When Ca2ZnGa4Al3 (#115) is calculated with DFT (r2SCAN), the unit-cell edge length a is 4.255 angstrom and the c lattice constant is 10.91 angstrom. When the Co3PtCu3 (11-20) surface (#160) (3.8 Å film) is calculated with DFT (PBEsol), the density of states N(E) averaged over approximately EF ± 0.2 eV is 1.072 states/eV per atom, the spin polarization ratio near the Fermi energy is -62.86 % and the highest spin moment of any atom is 1.972 μ_B. We ran DFT (r2SCAN) on Ru3Rh3Co (#160) and found that its net magnetic moment μ is 0.4 Bohr magnetons per atom. When the Mg2ZnTe3 (010) surface (#9) (6.7 Å film) is calculated with MVS, the E_vac − E_CBM is 3.5 eV. We ran DFT (r2SCAN) on Zn substituting for Fe (site 2 of 3) in Fe6Co3PtNi2 (P4/mmm) (16.7% Zn) and found that its density of states N(E) averaged over approximately EF ± 0.4 eV is 0.714 states/eV per atom, its spin polarization ratio near the Fermi energy is -63.73 %, its total spin moment per cell is 21.81 μ_B and its highest spin moment of any atom is 3.141 μ_B. When the SrHfSb2 (11-20) surface (#166) (6.3 Å film) is calculated with DFT (r2SCAN), the surface energy σ is 0.9 J m-2. When a neutral Ga vacancy (VGa) (site 2 of 2) in MgGa2SnN4 (#6) (32-atom cell) is calculated with DFT (r2SCAN), the mean radial displacement of the defect's first coordination shell (positive outward) is 0.305 angstrom and the greatest distance moved by any host atom is 0.371 angstrom. When Au substituting for Cu in Zr3PdCu2Al3 (P-62m) (1 in 12) is calculated with DFT (r2SCAN), the unit-cell edge length a is 6.602 angstrom, the c lattice constant is 4.056 angstrom, the ⟨d⟩ from the doped site to its 9 NNs is 2.788 angstrom and the volume change per atom is 0.685 %. We ran DFT (PBEsol) on CoPtIr2Ge2Si6 (#6) and found that its average volume per atom is 15 Å³/atom. We ran DFT (PBEsol) on Cu substituting for Fe in FeCo2 (P-3m1) (1 in 12) and found that its substitution energy is 0.4 eV. We ran DFT-LDA on a neutral Si vacancy in Li2SiTeO6 (R3) (70-atom cell) and found that its total spin moment per cell is 0.004 μ_B and its highest spin moment of any atom is 0.000 μ_B. When SrPd2Si2 (#139) is calculated with DFT (r2SCAN), the average volume per atom is 19 Å³/atom. When the (110) surface of SnAu (Pm-3m) (14.8 Å film) is calculated with DFT-LDA, the density of states N(E) averaged over approximately EF ± 0.2 eV is 0.444 states/eV per atom. When a neutral Au-on-Ge antisite (4-fold site) in Ba2MgAu4Ge3 (P-4m2) (30-atom cell) is calculated with DFT (PBEsol), the density of states N(E) averaged over approximately EF ± 0.4 eV is 0.493 states/eV per atom. We ran hybrid DFT (HSE06) on Li12Ta3BiO16 (#160) and found that its direction-averaged hole mass mh (harmonic mean) is 2.497 m0 and its mixing enthalpy with respect to I-43m Li3BiO4 and I-43m Li3TaO4 is 0.705 meV/atom. When Nb substituting for Ni in L10 NiPt (P4/mmm) (1 in 16) is calculated with DFT (PBEsol), the unit-cell edge length a is 2.688 angstrom, the c lattice constant is 3.607 angstrom, the ⟨d⟩ from the doped site to its 12 NNs is 2.665 angstrom and the volume change per atom is 1.485 %.